Calculated properties

We ran r2SCAN ΔSCF on r2SCAN+rVV10 geometries on a C atom (in a molecule with no bond to the surface; bonded to O and Co; one of 6 alike) of intact adsorbed dicobalt hexacarbonyl tert-butylacetylene on a-SiO<sub>2</sub> (4.1 Si-CH<sub>3</sub>/nm²) (coverage 0.69 per nm²) (remark: its lab check passed, but had no case like this; one small patch, and a learned potential made the glass; less sure, as electrons probably drifted into a level that the hole pulls down) and found that its BE(C 1s) relative to E<sub>vac</sub> of the surface prior to adsorption (single-line experimental calibration) is 292.31 eV.
When the gas-phase dissociative electron attachment e⁻ + SbMe2(iPr) → SbMe2⁻ + iPr is calculated with PBE0-D3(BJ)//ωB97X-D3(BJ) (remark: not checked against measurements), the 0 K thermochemical threshold energy is 1.37 eV.
When the aqueous cleavage of the Si-N bond of Si(NH2)2F-NHSiH3 (a cluster model of silicon nitride) by NH2O⁻ (3 further explicit waters, etchant at 1 mol/L, associative path) is calculated with ωB97M-V/C-PCM//B3LYP-D4 (remark: this method missed its lab check; the change with temperature is unreliable; probably overstates the barrier, as another protonated group would leave first; ωB97M-V's Si-N barriers are far below those from measured etch rates), the log10 of the reaction rate per bond in 1/s from the Eyring equation at 80 °C with 1 M etchant is 4.4.
When polar orthorhombic (Pca21) Hf0.5Zr0.5O2 with S on 3.12% of the anion sites (stress-free, one quasi-random Hf16Zr16O62S2 cell) is calculated with r2SCAN+rVV10, the average volume per cation is 34.01 Å^3 and the average polar anion displacement relative to the fluorite structure is 0.327 angstrom.
When SiF<sub>3</sub>CH<sub>3</sub>* → CH<sub>3</sub>* + SiF<sub>3</sub>* on Si-terminated NiSi<sub>2</sub>(111) is calculated with harmonic transition-state theory on rev-vdW-DF2 (remark: this method missed its lab check on barriers), the log₁₀ of the forward rate constant k<sub>f</sub> (s⁻¹) at 200 °C is -6.9, the log₁₀ of the forward rate constant k<sub>f</sub> (s⁻¹) at 300 °C is -3.7, the log₁₀ of the forward rate constant k<sub>f</sub> (s⁻¹) at 400 °C is -1.4, the log₁₀(k_−1/s⁻¹), reverse step, per site with θ = 1 for each reacting adsorbate, T = 300 °C is -7.5 and the reactive sticking coefficient at 300 °C (log10) is -17.1.
When gas-phase CoBr homolysis to Co and Br is calculated with PBE0-D3(BJ)//ωB97X-D3(BJ) (remark: not checked against measurements; the double hybrid and the other functionals disagree), the bond dissociation energy at 0 K is 3.39 eV.
When the gas-phase reaction Zr(NEtMe)4 + HF → ZrF(NEtMe)3 + HNEtMe is calculated with ωB97M-V//PBE0-D3(BJ) (remark: not checked against measurements; the reactants first form a complex; the barrier from the reactants' complex may be much higher), the ΔH^‡ at 298 K for one step, referenced to isolated reactants is -48.0 kJ/mol, the Gibbs free energy of activation at 298 K and 1 bar (one step, relative to separated reactants) is 0.0 kJ/mol, the Gibbs free energy of activation at 500 K and 1 bar (one step, relative to separated reactants) is 32 kJ/mol and the Gibbs free energy of activation at 700 K and 1 bar (one step, relative to separated reactants) is 65 kJ/mol.
We ran DFT (r2SCAN) on the N-vacancy pair (N<sub>O</sub>–V<sub>O</sub>) in cubic scandium oxide in No. 206 (in the lowest form on its migration path) (remark: a rival form or path lies close; not checked against measurements) and found that its algebraically smallest eigenvalue of P<sub>ij</sub>, the elastic dipole tensor, in the +1 charge state with E<sub>F</sub> at the valence-band edge (positive if the crystal expands) is 0.0 eV, its median eigenvalue of P<sub>ij</sub> for q = +1 and E<sub>F</sub> = E<sub>v</sub> (positive = lattice expansion) is 6.1 eV and its maximum principal elastic dipole, charge +1, E<sub>F</sub> − E<sub>VBM</sub> = 0 (positive for expansion) is 6.9 eV.
We ran r2SCAN+rVV10 on an initially bare wurtzite ZnO(10-10) slab with 6.0 adsorbed HCl per nm² (1.34 nm² cell) and found that its q_H from Bader charge analysis, averaged over added H with 1 O in the first coordination shell is 0.61 e and its d_H-O (avg.), added H bound to 1 O is 0.973 angstrom.
When gaseous ScCl3(SMe2) (name: trichloro(dimethyl sulfide)scandium) is calculated with ωB97M-V//ωB97X-D3(BJ), the Sc 3d weight in the excess-electron MO of the relaxed anion is 60 %, the Sc 4s weight in the excess-electron MO of the relaxed anion is 11 %, the excess-electron MO fraction outside the free atoms' occupied AO shells (optimized anion) is 21 % and the RMS orbital radius of the additional electron in the relaxed negative ion is 1.6 angstrom.
We ran harmonic transition-state theory on RPBE//rev-vdW-DF2 on MoO<sub>2</sub>* → MoO* + O* on the Si-terminated (10-11) surface of hexagonal MoSi<sub>2</sub> and found that its log₁₀ of the forward rate constant k<sub>f</sub> (s⁻¹) at 200 °C is 3.1, its log₁₀ of the forward rate constant k<sub>f</sub> (s⁻¹) at 300 °C is 4.8, its log₁₀ of the forward rate constant k<sub>f</sub> (s⁻¹) at 400 °C is 6.0 and its log₁₀(k_−1/s⁻¹), reverse step, per site with θ = 1 for each reacting adsorbate, T = 300 °C is 7.0.
We ran ωB97M-V//r2SCAN+rVV10 on the reaction C2H3O2* + H2O → AcOH + OH* at a full inhibitor layer of acetic acid (bound by AcOH + OH* → C2H3O2* + H2O; 4.1 per nm²) on amorphous TiO2 with 4.1 OH per nm² (1.46 nm² cell) (remark: r2SCAN+rVV10 missed its lab check on layers' densities and losses; includes a rearrangement of the surface; one patch of a glass that a learned potential made) and found that its E<sub>a</sub> from the adsorbed state is 0.02 eV.